We ran optPBE-vdW on a neutral Sr vacancy in Au₄SrSb (F4̄3m) (24-atom simulation cell, with respect to the elemental phases) and found that its E_f is 3.5 eV. When a neutral Se vacancy in CdMgSeTe (Cc) (32-atom simulation cell, with respect to the elemental phases) is calculated with PBEsol, the E_f is 3.1 eV.